Computed values

EuB3O6 (C2/c, #15) was studied in DFT (r2SCAN), where its relative change in magnetic moment per unit volumetric strain, (dM/M)/(dV/V) equals 0.25 and its bulk modulus under hydrostatic loading equals 69.4 GPa.
Cr2ZrTe4 (chromium zirconium telluride) (C2/m, #12) was studied in r²SCAN+rVV10, where its relative change in magnetic moment per unit volumetric strain, (dM/M)/(dV/V) equals 0.67 and its bulk modulus under hydrostatic loading equals 54.4 GPa.
Within DFT (r2SCAN), EuV2O6 (C2/m) is found to have a relative change in magnetic moment per unit volumetric strain, (dM/M)/(dV/V) of -0.01 and a bulk modulus under hydrostatic loading of 21.3 GPa.
Within DFT (r2SCAN), SrFeGe (strontium iron germanide) (P4/nmm, #129) is found to have a relative change in magnetic moment per unit volumetric strain, (dM/M)/(dV/V) of 0.27 and a bulk modulus under hydrostatic loading of 46.8 GPa.
WMnIr6 intermetallic (P4/mmm, #123) was studied in DFT (r2SCAN), where its relative change in magnetic moment per unit volumetric strain, (dM/M)/(dV/V) equals 0.71 and its bulk modulus under hydrostatic loading equals 328 GPa.
Y7Sc intermetallic (Fm-3m, #225) was studied in DFT (r2SCAN), where its relative change in magnetic moment per unit volumetric strain, (dM/M)/(dV/V) equals 0.98 and its bulk modulus under hydrostatic loading equals 38.3 GPa.
Co3Ni (I4/mmm) was studied in DFT (r2SCAN), where its relative change in magnetic moment per unit volumetric strain, (dM/M)/(dV/V) equals 0.44 and its bulk modulus under hydrostatic loading equals 218 GPa.
Ti4Zn5 (I4/mmm) was studied in DFT (r2SCAN), where its relative change in magnetic moment per unit volumetric strain, (dM/M)/(dV/V) equals 4.04 and its bulk modulus under hydrostatic loading equals 109 GPa.
Within DFT (r2SCAN), Yb4Ni13C4 (Cmmm) is found to have a relative change in magnetic moment per unit volumetric strain, (dM/M)/(dV/V) of 2.03 and a bulk modulus under hydrostatic loading of 161 GPa.
Within DFT (r2SCAN), Ca2NiIr4P3 (calcium nickel iridium phosphide) (P-4m2, #115) is found to have a relative change in magnetic moment per unit volumetric strain, (dM/M)/(dV/V) of 2.12 and a bulk modulus under hydrostatic loading of 183 GPa.
Within DFT (r2SCAN), Mn2Pd9Bi (P4/mmm) is found to have a relative change in magnetic moment per unit volumetric strain, (dM/M)/(dV/V) of 0.32 and a bulk modulus under hydrostatic loading of 154 GPa.
Ca2CuIrO6 (P-1) was studied in DFT (r2SCAN), where its relative change in magnetic moment per unit volumetric strain, (dM/M)/(dV/V) equals 0.19 and its bulk modulus under hydrostatic loading equals 110 GPa.
MnCrTe3 (R-3) was studied in r²SCAN+rVV10, where its relative change in magnetic moment per unit volumetric strain, (dM/M)/(dV/V) equals 0.61 and its bulk modulus under hydrostatic loading equals 56.6 GPa.
Within DFT (r2SCAN), Y4MgCu intermetallic (F-43m, #216) is found to have a relative change in magnetic moment per unit volumetric strain, (dM/M)/(dV/V) of 2.08 and a bulk modulus under hydrostatic loading of 48.4 GPa.
Within DFT (r2SCAN), Zr2Mn3Ir intermetallic (R-3m, #166) is found to have a relative change in magnetic moment per unit volumetric strain, (dM/M)/(dV/V) of 1.43 and a bulk modulus under hydrostatic loading of 127 GPa.
Sr3InTi2O9 (P-3m1) was studied in DFT (r2SCAN), where its relative change in magnetic moment per unit volumetric strain, (dM/M)/(dV/V) equals 0.41 and its bulk modulus under hydrostatic loading equals 157 GPa.
Within DFT (r2SCAN), VRh5Zn4 intermetallic (P4/mmm, #123) is found to have a relative change in magnetic moment per unit volumetric strain, (dM/M)/(dV/V) of 0.61 and a bulk modulus under hydrostatic loading of 204 GPa.
Ba5Mg intermetallic (C2/m, #12) was studied in DFT (r2SCAN), where its relative change in magnetic moment per unit volumetric strain, (dM/M)/(dV/V) equals 0.10 and its bulk modulus under hydrostatic loading equals 9.3 GPa.
LaMnRhP2 (I-4m2) was studied in DFT (r2SCAN), where its relative change in magnetic moment per unit volumetric strain, (dM/M)/(dV/V) equals 0.53 and its bulk modulus under hydrostatic loading equals 96.3 GPa.
Sr8AgZn2 intermetallic (C2/m, #12) was studied in DFT (r2SCAN), where its relative change in magnetic moment per unit volumetric strain, (dM/M)/(dV/V) equals 0.35 and its bulk modulus under hydrostatic loading equals 16.8 GPa.
FeIr4Zn2Ge (iron iridium zinc germanide) (P4/mmm, #123) was studied in DFT (r2SCAN), where its relative change in magnetic moment per unit volumetric strain, (dM/M)/(dV/V) equals 0.35 and its bulk modulus under hydrostatic loading equals 248 GPa.
Within DFT (r2SCAN), Fe5Pt6Al intermetallic (Cmmm, #65) is found to have a relative change in magnetic moment per unit volumetric strain, (dM/M)/(dV/V) of 0.44 and a bulk modulus under hydrostatic loading of 213 GPa.
MgMnFe2C (magnesium manganese iron carbide) (P4/mmm, #123) was studied in DFT (r2SCAN), where its relative change in magnetic moment per unit volumetric strain, (dM/M)/(dV/V) equals 0.92 and its bulk modulus under hydrostatic loading equals 122 GPa.
Within DFT (r2SCAN), LaYCo2Si4 (lanthanum yttrium cobalt silicide) (Amm2, #38) is found to have a relative change in magnetic moment per unit volumetric strain, (dM/M)/(dV/V) of 17.7 and a bulk modulus under hydrostatic loading of 117 GPa.